Computed values

Calculations on an adsorbed Mn monomer on compressively strained Cu(110) (1.5%, biaxial) with r²SCAN+rVV10 yield a shortest interatomic distance to Cu at the top of the lowest hopping barrier of 2.38 Å, an adatom z coordinate at the saddle point of the easiest hop, with the clean surface's topmost atom at z = 0 of 1.29 Å, an atoms-in-molecules (AIM) charge at the saddle point of the minimum-barrier hop of 0.60 e and a size of the adatom's Hirshfeld spin moment at the activated state of the easiest hop of 4.70 Bohr magnetons.